Computed values

Formula, Space group, Case, Functional, Remark, Result, observed
spinel cadmium gallate, -, "neutral V_Ga center, supercell of 28 atoms", AM05, -, net spin magnetic moment per cell 3 μB; maximum site-projected spin moment 0.411 μB, -
Al2AsP, P-4m2, -, PBE0@PBE, -, theoretical Eg 2.54 eV, -
cubic MoNiSi (110), F-43m, film 5.9 angstroms in thickness, r2SCAN, -, theoretical Eg 0.00 eV, -
MgP2TiS6, C2, "sheet, 2 layers", HSE06, not the ground state, maximum site-projected spin moment 1.338 μB, -
Hf2CO, R-3m, "neutral C interstitial, 28-atom cell, from the pure elements", MACE-MPA-0 (machine-learned potential), -, formation energy E_f 0.58 eV, -
TaMo, -, "(100)-oriented film, ≈10 Å thick, Ta → Ti substitution at the outermost Ta sites", LDA (VWN), -, mean density of states in a window of roughly ±0.2 eV centred on EF 1.252 states/eV per atom, -
orthorhombic CdSeO4 (cadmium selenate), Pmn2_1, -, PBE, -, density 4.877 g/cm^3; mean NN distance 1.777 Å; unit-cell edge length a 6.649 Å; cell length b 5.109 Å; cell parameter along the c axis 5.119 Å; average nearest-neighbor distance around Se (CN = 4) 1.680 Å, -
ZrHfN2, P4/mmm, "(110) surface, 11.3 Å film", revPBE, doubtful: it includes the strain energy of another functional's geometry, E_surf 1.20 J/m², -
orthorhombic ordered Sc0.6Al0.4N (010), Immm, film 8.9 angstroms in thickness, PBE, -, ionization energy 3.90 eV, -
Zr3CN2, I4/mmm, "O substituting for N, 25% O", LDA, -, mean density of states in a window of roughly ±0.4 eV centred on EF 0.283 states/eV per atom, -
cubic Ni (nickel), Fm-3m, "(111) surface plane, film 5.9 angstroms in thickness", LDA, -, E_surf 2.54 J/m², Ni (Fm-3m): mean surface energy = 1.82 J/m²
triclinic HfTi5N6, P-1, "C_N center (next to 2 Hf and 4 Ti), 1 out of 12", PBEsol, -, unit-cell edge length a 3.023 Å; cell length b 5.229 Å; cell parameter along the c axis 7.984 Å; mean dopant-site bond length (CN = 6) 2.137 Å; relative change in volume per atom 0.558 %, -